We ran r²SCAN+rVV10 on the clean Cu(111) surface after uptake of 6.1 Cl atoms/nm² (0.66 nm² supercell) (remark: this method missed its lab check on level shifts) and found that its E_vac − EF is 5.36 eV and its work function change upon surface modification is 0.41 eV. When the gas-phase reaction CrO2(NH2)2 → CrO2(NH2) + NH2 is calculated with CCSD(T)//PBE0-D3(BJ) (remark: not checked against measurements; a large T1 diagnostic), the bond dissociation enthalpy (BDE) at 298 K is 269.3 kJ/mol. We ran ωB97M-V//r²SCAN+rVV10 on the etch step *Hf + *OH + HBr(g) → *Hf-Br + H2O(g) (HBr turning OH into H2O; once the site has reacted with 1 HBr) on bare amorphous HfO2 (1.19 nm² cell) (remark: not checked against measurements; a better way to the gas may need less; one patch of a glass that a learned potential made; the barrier may be largely the molecule's release from another site) and found that its effective barrier including desorption, defined as the largest rise from any state to a later state is 1.61 eV. When amidine formation on Ir(111) via Me-amd(ad) + HCOOH(ad) → HMe-amd(ad) + HCOO(ad) (HMe-amd: N,N'-dimethylacetamidine, Me-amd: N,N'-dimethylacetamidinate) is calculated with RPBE//rev-vdW-DF2, the energy barrier measured from the isolated adsorbed reactants is 0.60 eV.